Compound; Case; Method; Remark; Smallest bond length d(Hf–O) [angstrom]; Longest Hf–O bond [angstrom]; Smallest bond length d(Hf–F) [angstrom]; Longest Hf–F bond [angstrom]; Distance from surface Hf to the bonded N atom of the adsorbate [angstrom]
F-terminated m-HfO2(-111) (18.3 F nm⁻²); "surface Hf atom (bonded to 3 O and 3 F, and to N of the adsorbate; 2.2 Å below the adsorbate-free surface's top heavy atom) beside intact adsorbed aniline, coverage 0.76 × 10¹⁴ cm⁻²"; r2SCAN+rVV10; "the surface is metastable, as it has a lower form; a bond of the surface opens"; 1.96; 2.13; 2.04; 2.21; 2.36